Calculated properties

We ran mBEEF on cubic MnPtCuAl (F-43m) and found that its net magnetization is 1.02 Bohr magnetons per atom.
We ran PBEsol on a (11-20) slab of hexagonal TbPtP (P-6m2) (10.2 Å film) and found that its net magnetization is 2.00 Bohr magnetons per atom.
When tetragonal Ba3EuH4Cl4 (I4mm) is calculated with LDA+U, the net magnetization is 0.58 Bohr magnetons per atom.
We ran PBEsol on a (110)-oriented film of VFeGa (about 10 Å thick, with In for the outermost Ga) and found that its net magnetization is 0.04 Bohr magnetons per atom.
We ran HSE06 on the (100) surface of CoIn2 (Fddd) (5.2 Å film) and found that its net magnetization is 0.55 Bohr magnetons per atom.
We ran PBEsol on monoclinic MnFeCo3NiPd2 (C2/m) and found that its net magnetization is 1.51 Bohr magnetons per atom.
We ran HSE06 on Co2PdPtNi5 (Cm) (remark: doubtful: the cell isn't fully relaxed) and found that its net magnetization is 1.07 Bohr magnetons per atom.
We ran PBEsol on tetragonal Ni3Co4Ru (P4/mmm) and found that its net magnetization is 0.91 Bohr magnetons per atom.
When the (100) surface of SrCo2Ga2 (I4/mmm) (6.2 Å film) is calculated with HSE06, the net magnetization is 0.60 Bohr magnetons per atom.
We ran LDA on the (110) surface of CoNiCu3Al5 (P4mm) (8.2 Å film) and found that its net magnetization is 0.00 Bohr magnetons per atom.
We ran r2SCAN on a (100) film of Ti2Pd2Ag (about 15 Å thick (on the ordered crystal's own axes), with Au for the outermost Pd) and found that its net magnetization is 0.27 Bohr magnetons per atom.
When the (100) surface of MnFeSi2 (P21) (8.9 Å film) is calculated with PBEsol, the net magnetization is 0.52 Bohr magnetons per atom.
We ran PBEsol on monoclinic WCo5 (Pm) (remark: doubtful: it relaxed to a cell whose proportions differ from the given one's by over 8%) and found that its net magnetization is 0.82 Bohr magnetons per atom.
When monoclinic Ti2ZrMoSe3S5 (Cm) is calculated with r2SCAN+rVV10, the net magnetization is 0.17 Bohr magnetons per atom.
When tetragonal Mg4CuO5 (I4/mmm) is calculated with HSE06, the net magnetization is 0.10 Bohr magnetons per atom.
We ran r2SCAN on a (010) slab of monoclinic Sr2FeTaO6 (P2_1/c) (11.2 Å film) (remark: not the ground state) and found that its net magnetization is 0.50 Bohr magnetons per atom.
When the (100) surface of HoSF (P4/nmm) (5.6 Å film) is calculated with PBEsol, the net magnetization is 1.32 Bohr magnetons per atom.
We ran r2SCAN on a (010) slab of monoclinic Fe2P2O7 (P2_1/c) (9.8 Å film) and found that its net magnetization is 0.73 Bohr magnetons per atom.
When a (110) slab of tetragonal PdNi3 (P4/mmm) (5.5 Å film) is calculated with PBEsol, the net magnetization is 0.64 Bohr magnetons per atom.
We ran r2SCAN on the (100) surface of Fe4Pt4Ni (I4/mmm) (12.1 Å film) and found that its net magnetization is 1.69 Bohr magnetons per atom.
When a (100) slab of tetragonal SmScSi (I4/mmm) (8.5 Å film) is calculated with PBEsol, the net magnetization is 2.06 Bohr magnetons per atom.
When a (110) slab of rocksalt TmAs (Fm-3m) (6.1 Å film) is calculated with r2SCAN, the net magnetization is 0.88 Bohr magnetons per atom.
When tetragonal Sr2MnO3F (P4/nmm) is calculated with HSE06 (remark: not the ground state), the net magnetization is 0.57 Bohr magnetons per atom.
We ran AM05 on a (100) slab of tetragonal Mn4RhCo3 (I4/mmm) (8.1 Å film) and found that its net magnetization is 2.20 Bohr magnetons per atom.
We ran r2SCAN+rVV10 on a (110) slab of tetragonal MgSc2Fe (P4/mmm) (4.4 Å film) and found that its net magnetization is 0.28 Bohr magnetons per atom.
We ran r2SCAN on the (110) surface of Co3CuAl4 (P2/m) (4.6 Å film) and found that its net magnetization is 0.25 Bohr magnetons per atom.
When a (001) slab of monoclinic Na2Li2IrO4 (C2/m) (12.0 Å film) is calculated with PBEsol, the net magnetization is 0.11 Bohr magnetons per atom.
When trigonal FePd2O6 (P-31m) is calculated with v2-sregTM, the net magnetization is 0.22 Bohr magnetons per atom.
When a (010) slab of orthorhombic Ni5Si (Cmmm) (20.4 Å film) is calculated with PBEsol, the net magnetization is 0.11 Bohr magnetons per atom.
When the (001) surface of NiCu (C2/m) (15.4 Å film) is calculated with PBEsol (remark: doubtful), the net magnetization is 0.01 Bohr magnetons per atom.
When CrRh3 (Pm-3m) is calculated with r2SCAN-L, the net magnetization is 0.37 Bohr magnetons per atom.
When a 2D sheet of monoclinic CoFCl (P2_1/m) (2 layers) is calculated with rVV10, the net magnetization is 1.00 Bohr magnetons per atom.